{"formula": "Li1 Pt1 Sb1", "sg": "F4̄3m", "xc": "r2SCAN+rVV10, from the optical spectrum", "plasma energy of the free electrons [eV]": 7.25}
{"formula": "Al1 Mg2 Si3", "sg": "P4/mmm", "case": "wavelength: 250, thickness: 10", "xc": "PBEsol, from the optical spectrum", "plasma energy of the free electrons [eV]": 10.10}
{"formula": "TiTe3", "sg": "P21/m", "xc": "r2SCAN+rVV10, from the optical spectrum", "plasma energy of the free electrons [eV]": 3.62}
{"formula": "ordered SrMg₀.₇₅Hg₀.₂₅", "sg": "Im3̄m", "xc": "r2SCAN, from the optical spectrum", "plasma energy of the free electrons [eV]": 4.25}
{"formula": "Hg3 I1", "sg": "I4/mmm", "xc": "r2SCAN+rVV10, from the optical spectrum", "plasma energy of the free electrons [eV]": 2.32}
{"formula": "ZrCuGeP", "sg": "P4/nmm", "case": "wavelength: 633, thickness: 10", "xc": "r2SCAN, from the optical spectrum", "plasma energy of the free electrons [eV]": 2.96}
{"formula": "Na1 Po6 Te2", "sg": "R3̄", "xc": "r2SCAN, from the optical spectrum", "plasma energy of the free electrons [eV]": 3.68}
{"formula": "K1 Nb3 O7", "sg": "Pmmm", "case": "wavelength: 633, thickness: 200", "xc": "PBEsol, from the optical spectrum", "plasma energy of the free electrons [eV]": 4.16}
{"formula": "ordered Sr₀.₅Ca₀.₅Au", "sg": "Fm3̄m", "case": "wavelength: 633, thickness: 10", "xc": "PBEsol, from the optical spectrum", "plasma energy of the free electrons [eV]": 6.11}
{"formula": "Pt1 Sr1 Y1", "sg": "Pnma", "xc": "r2SCAN, from the optical spectrum", "plasma energy of the free electrons [eV]": 2.27}
{"formula": "ZnAl2Te", "sg": "P4/mmm", "xc": "r2SCAN+rVV10, from the optical spectrum", "plasma energy of the free electrons [eV]": 8.31}
{"formula": "Ge1 Pd1 Sc1", "sg": "Pnma", "xc": "r2SCAN, from the optical spectrum", "plasma energy of the free electrons [eV]": 3.19}
{"formula": "WAlB MAB phase", "xc": "r2SCAN, from the optical spectrum", "plasma energy of the free electrons [eV]": 3.53}
{"formula": "ScHfTi2N4", "sg": "R3m", "xc": "r2SCAN, from the optical spectrum", "plasma energy of the free electrons [eV]": 3.65}
{"formula": "CaIr2Ge2", "sg": "I4/mmm", "xc": "r2SCAN+rVV10, from the optical spectrum", "plasma energy of the free electrons [eV]": 4.38}
{"formula": "TiNbS6", "sg": "Pm", "xc": "r2SCAN, from the optical spectrum", "plasma energy of the free electrons [eV]": 3.40}
{"formula": "CaAc2Te3", "sg": "Immm", "xc": "r2SCAN+rVV10, from the optical spectrum", "plasma energy of the free electrons [eV]": 3.93}
{"formula": "Cu2 S2 Tl1", "sg": "I4/mmm", "xc": "r2SCAN, from the optical spectrum", "plasma energy of the free electrons [eV]": 2.97}
{"formula": "Ba1 Bi1 I1", "sg": "P4/nmm", "xc": "r2SCAN+rVV10, from the optical spectrum", "plasma energy of the free electrons [eV]": 4.70}
{"formula": "Mg3 Pb1 Pd4", "sg": "Im3̄m", "xc": "r2SCAN, from the optical spectrum", "plasma energy of the free electrons [eV]": 6.33}
{"formula": "BaZn2Ge2", "sg": "I4/mmm", "xc": "r2SCAN, from the optical spectrum", "plasma energy of the free electrons [eV]": 3.42}
{"formula": "SrLuPt2P2", "sg": "P-3m1", "xc": "r2SCAN, from the optical spectrum", "plasma energy of the free electrons [eV]": 4.14}
{"formula": "YPaIr2Ge4", "sg": "Immm", "case": "wavelength: 633, thickness: 10", "xc": "PBEsol, from the optical spectrum", "plasma energy of the free electrons [eV]": 2.23}
{"formula": "YRu2", "sg": "P63/mmc", "case": "wavelength: 250, thickness: 10", "xc": "PBE, from the optical spectrum", "plasma energy of the free electrons [eV]": 3.82}
{"formula": "cubic PbMoO₃", "xc": "r2SCAN, from the optical spectrum", "plasma energy of the free electrons [eV]": 3.22}
{"formula": "Ca3 P3 Pd2 Pt1", "sg": "P6̄2m", "xc": "r2SCAN, from the optical spectrum", "plasma energy of the free electrons [eV]": 5.29}
{"formula": "Na2Li2Cu4S5", "sg": "I-4m2", "xc": "r2SCAN, from the optical spectrum", "plasma energy of the free electrons [eV]": 2.40}
{"formula": "C1 Nb2 Ti1", "sg": "I4/mmm", "case": "wavelength: 450, thickness: 10", "xc": "PBE, from the optical spectrum", "plasma energy of the free electrons [eV]": 4.16}
{"formula": "ScRuP", "sg": "P-62m", "xc": "r2SCAN, from the optical spectrum", "plasma energy of the free electrons [eV]": 4.10}
{"formula": "Ge1 Mg1 Pd1 Zn1", "sg": "F4̄3m", "xc": "r2SCAN, from the optical spectrum", "plasma energy of the free electrons [eV]": 4.82}
{"formula": "Lu1 Re1 Si1", "sg": "Pnma", "xc": "r2SCAN, from the optical spectrum", "plasma energy of the free electrons [eV]": 2.30}
{"formula": "In3 Se2 Ta1", "sg": "P6̄m2", "xc": "r2SCAN+rVV10, from the optical spectrum", "plasma energy of the free electrons [eV]": 5.37}